Computed values

According to PBEsol, C4 Mo1 Ti2 Zr1 [C2/m] (+1.5% biaxial strain in the (001) plane) has a density of states within about 0.2 eV of the Fermi level of 0.344 states/eV per atom, an energy relative to the unstrained cell of 8.072 meV/atom and a mean in-plane stress, positive in tension of 8.680 GPa.
According to WC, C1 Hf1 Si1 W1 [R3m] (-2% uniaxial strain along [1-100]) has a density of states within about 0.2 eV of the Fermi level of 0.465 states/eV per atom and a mean Fermi velocity of 3.983 10⁵ m/s.
According to GFN1-xTB (tight binding), C1 Ge3 Si3 Sn1 [Pm] (+3% biaxial strain in the (001) plane, other dimensions held) has a density of states within about 0.2 eV of the Fermi level of 0.213 states/eV per atom, an energy relative to the unstrained cell of 15.88 meV/atom and a mean in-plane stress, positive in tension of 4.009 GPa.
At the AM05 level, B2 CoAl [Pm-3m] shows a density of states within about 0.2 eV of the Fermi level of 0.410 states/eV per atom and a mean Fermi velocity of 2.949 10⁵ m/s.
According to PBEsol, K1 O3 Ti1 [P4mm] has a density of states within about 0.2 eV of the Fermi level of 0.519 states/eV per atom.
According to LDA, MnP-type NiSi (-1% biaxial strain in the (100) plane) has a density of states within about 0.2 eV of the Fermi level of 0.252 states/eV per atom, an energy relative to the unstrained cell of 2.451 meV/atom and a mean in-plane stress, positive in tension of -3.519 GPa.
At the r2SCAN+rVV10 level, GeSi7 [R3] shows a density of states within about 0.2 eV of the Fermi level of 0.065 states/eV per atom.
At the revPBE level, corundum-type Ti2O3 [R-3c] (on the lattice of Fe2O3) (remark: doubtful) shows a density of states within about 0.2 eV of the Fermi level of 0.352 states/eV per atom.
According to PBE, D022 TaPd3 has a density of states within about 0.2 eV of the Fermi level of 0.369 states/eV per atom and a mean Fermi velocity of 5.196 10⁵ m/s.
According to PW91, a freestanding sheet of Ag1 Ga1 S1 Se1 (on the lattice of InGaSSe) has a density of states within about 0.2 eV of the Fermi level of 0.591 states/eV per atom.
According to PBE, Co1 Cu1 O6 Sr2 [P4/mmm] has a density of states within about 0.2 eV of the Fermi level of 0.624 states/eV per atom, a spin polarisation near the Fermi level of -61.29 % and a largest spin moment on one atom of 1.900 μB.
At the LDA (VWN) level, Co2 Pd1 [P-3m1] shows a density of states within about 0.2 eV of the Fermi level of 0.918 states/eV per atom, a mean Fermi velocity of 3.597 10⁵ m/s, a spin polarisation near the Fermi level of -60.98 % and a largest spin moment on one atom of 1.797 μB.
According to PBE, ordered W0.5Mo0.5 [Cmmm] has a density of states within about 0.2 eV of the Fermi level of 0.541 states/eV per atom and an energy relative to the P4/mmm structure of 2.43 meV/atom.
At the LDA level, L11 PtCu [R-3m] (+2% uniaxial strain along [0001], other dimensions held) shows a density of states within about 0.2 eV of the Fermi level of 0.394 states/eV per atom, a mean Fermi velocity of 7.983 10⁵ m/s, an energy relative to the unstrained cell of 6.290 meV/atom and a uniaxial stress, positive in tension of 7.413 GPa.
According to PBEsol, C4 V1 Zr5 [P-3m1] has a density of states within about 0.2 eV of the Fermi level of 0.318 states/eV per atom.
At the LDA level, Cd2 S1 Se3 Sn2 [Pm] shows a density of states within about 0.2 eV of the Fermi level of 0.126 states/eV per atom.
At the LDA level, Ga1 Sb1 Ti1 [Fdd2] shows a density of states within about 0.2 eV of the Fermi level of 0.387 states/eV per atom.
At the RPBE level, a freestanding sheet of Se2 Ti1 (remark: doubtful) shows a density of states within about 0.2 eV of the Fermi level of 0.245 states/eV per atom.
According to revTPSS, C1 Hf1 Mo2 N3 Ti1 [P3m1] (+3.6% uniaxial strain along [1-100]) has a density of states within about 0.2 eV of the Fermi level of 0.621 states/eV per atom, an energy relative to the unstrained cell of 13.24 meV/atom and a uniaxial stress, positive in tension of 12.42 GPa.
According to PBEsol, ZrTiSiGe [Pm] (at 12 GPa) has a density of states within about 0.2 eV of the Fermi level of 0.248 states/eV per atom.
According to WC, N2 Nb1 V1 [P3m1] (+1% biaxial strain in the (0001) plane) has a density of states within about 0.2 eV of the Fermi level of 0.412 states/eV per atom.
According to PBEsol, Th1 Zn2 [P6/mmm] (+3.6% shear strain between [1-100] and [11-20]) has a density of states within about 0.2 eV of the Fermi level of 0.981 states/eV per atom, a mean Fermi velocity of 3.645 10⁵ m/s, an energy relative to the unstrained cell of 4.463 meV/atom and a shear stress of 1.958 GPa.
At the LAK level, tetragonal FeSi2 (+0.75% uniaxial strain along [100]) shows a density of states within about 0.2 eV of the Fermi level of 0.317 states/eV per atom, a mean Fermi velocity of 2.681 10⁵ m/s, an energy relative to the unstrained cell of 0.695 meV/atom and a uniaxial stress, positive in tension of 2.576 GPa.
At the LDA level, Nb1 S2 Te2 W1 [P3m1] shows a density of states within about 0.2 eV of the Fermi level of 0.649 states/eV per atom.
At the r2SCAN level, zinc-blende FeN [F-43m] (at 3 GPa) (remark: doubtful) shows a density of states within about 0.2 eV of the Fermi level of 0.545 states/eV per atom and a mean Fermi velocity of 4.102 10⁵ m/s.
At the LDA level, L12 ScPd3 [Pm-3m] shows a density of states within about 0.2 eV of the Fermi level of 0.662 states/eV per atom and a mean Fermi velocity of 3.617 10⁵ m/s.
At the r2SCAN level, N1 Sb1 Si1 Sn1 [P3m1] shows a density of states within about 0.2 eV of the Fermi level of 0.096 states/eV per atom.
At the PBEsol level, As1 Bi1 Fe2 O6 [R3] (+3% biaxial strain in the (0001) plane) shows a density of states within about 0.2 eV of the Fermi level of 0.442 states/eV per atom, a spin polarisation near the Fermi level of -99.16 %, a largest spin moment on one atom of 3.534 μB and a mean in-plane stress, positive in tension of 7.640 GPa.
According to PBE, Al1 Mn1 [Pm-3m] has a density of states within about 0.2 eV of the Fermi level of 0.979 states/eV per atom, a mean Fermi velocity of 2.667 10⁵ m/s, a spin polarisation near the Fermi level of -81.96 % and a largest spin moment on one atom of 1.824 μB. When Al1 Mn1 (τ, P4/mmm) is measured, the ordered moment is 1.94 μB (for Mn).
At the r2SCAN level, C1 Ge5 Si4 [R3m] shows a density of states within about 0.2 eV of the Fermi level of 0.048 states/eV per atom.
According to PBE, Bi1 O3 Rb1 [Pm-3m] (remark: doubtful) has a density of states within about 0.2 eV of the Fermi level of 0.415 states/eV per atom.
According to PBE, Ag1 In1 Ni1 [P3m1] (-1% uniaxial strain along [1-100]) has a density of states within about 0.2 eV of the Fermi level of 0.493 states/eV per atom.